[r²SCAN] rhombohedral Sr₃CaPtO₆ in R3̄c, at 300 K: frequency below which heat is carried (50%) = 73 cm-1, frequency below which heat is carried (90%) = 152 cm-1